Compound  Space group  System  Theory  Remark  Work function φ [eV]
Y2Zn2Al  -  (100)-oriented film, approximately 10 Å thick, indexed in the ordered unit cell, with Sc on the outermost Y sites  DFT (PBEsol)  -  3.32
Ba3FeSb2O6  P-3m1, trigonal  (10-10)-oriented surface, 10.0 Å thick film  HSE06 hybrid DFT  not the ground state; doubtful: the cells may be in different spin or electronic states, so their differences needn't come from the stated change  3.12
ErTiGe  P4/nmm  (001) surface, 7.6 Å film  r2SCAN meta-GGA  -  2.71
TiNb2Mo3  Cmm2  (100) surface, 9.5 Å film  DFT (PBEsol)  -  3.84
Mg2YAs2  -  (11-20)-oriented film, approximately 11 Å thick, indexed in the ordered unit cell, with In on the outermost Mg sites  TASK  -  3.16
LuLaO2  R-3m, rhombohedral  (11-20)-oriented surface, 6.7 Å thick film  DFT (PBEsol)  -  2.92
MgTiAu4  P4/mmm, tetragonal  (110)-oriented surface, 9.6 Å thick film  HSE12  doubtful  4.45
Sc6N5  C2/m, monoclinic  (110)-oriented surface, 9.1 Å thick film  r2SCAN meta-GGA  -  3.06
Hf4AuS8  F-43m, cubic  (001)-oriented surface, 15.6 Å thick film  DFT (PBEsol)  -  4.60
ErV2Ga4  I4/mmm, tetragonal  (100)-oriented surface, 9.8 Å thick film  DFT (PBEsol)  -  4.35
TiAg  -  (101)-oriented film, approximately 14 Å thick, with Au on the outermost Ag sites  r²SCAN-L  -  4.29
NbRh5  Cmmm, orthorhombic  (100)-oriented surface, 7.7 Å thick film  r2SCAN meta-GGA  -  4.74